Calculated properties

| formula | symmetry | case | theory | result |
|---|---|---|---|---|
| Fe5Co4Ge | Cmmm | - | r2SCAN meta-GGA | net magnetization 2.10 μ_B/atom |
| Al2 Mg9 P8 | #9 | (011) surface plane | r2SCAN meta-GGA | specific surface energy 0.77 J m⁻² |